DFT results

r2SCAN+rVV10 shifted to the HSE06 gap gives the rubidium potassium mercury arsenide Rb2K2HgAs2 [R-3m, No. 166] a calculated onset above band gap of 0.76 eV, an onset of direct absorption at 10 per μm of 2.43 eV, a direct absorption at 589 nm of 1.3 per μm and an efficiency of an ideal solar cell 0.5 μm thick by direct absorption of 16.1 %.
r2SCAN gives NaYbP2S6 [P-1, No. 2] a mean Bader charge (Na) of 0.89 e, a mean Bader charge (Yb) of 1.87 e, a mean Bader charge (P) of 1.39 e and a mean Bader charge (S) of -0.92 e.
r2SCAN+rVV10 shifted to the HSE06 gap predicts that C8H10BLiO10 [P-1, No. 2] has an onset of direct absorption at 1 per μm of 4.73 eV, a calculated onset above band gap of 0.16 eV, an onset of direct absorption at 10 per μm of 6.26 eV, a direct absorption at 589 nm of 0.00 per μm and an efficiency of an ideal solar cell 0.5 μm thick by direct absorption of 0.0 %.
r2SCAN predicts that ordered Na0.75Li0.25At [Cmmm, No. 65] has a r2SCAN gap without the coupling of 3.30 eV.
r2SCAN shifted to the HSE06 gap + SOC predicts that K2(N3)I [P4/mbm, No. 127] has an onset of direct absorption at 1 per μm of 5.13 eV, a calculated onset above band gap of 0.17 eV, an onset of direct absorption at 10 per μm of 5.73 eV, a direct absorption at 589 nm of 0.00 per μm and an efficiency of an ideal solar cell 0.5 μm thick by direct absorption of 0.0 %.
r2SCAN+U shifted to the HSE06 gap predicts that the lithium lead molybdenum fluoride LiPbMoF6 [P-31c, No. 163] has an onset of direct absorption at 1 per μm of 4.03 eV, a calculated onset above band gap of 0.21 eV, an onset of direct absorption at 10 per μm of 6.04 eV, a direct absorption at 589 nm of 0.00 per μm and an efficiency of an ideal solar cell 0.5 μm thick by direct absorption of 0.0 %.
r2SCAN predicts that Heusler TmPd2In has a volume of 18.6 Å³/atom.
r2SCAN predicts that sodium pentahydrogen bis(phosphate) [P2_1/c, No. 14] has a gap slope with pressure of 114 meV/GPa, a calculated gap slope with log volume of -3.33 eV, a calculated least direct gap slope with log volume of -3.33 eV and a hydrostatic bulk modulus of 29.2 GPa.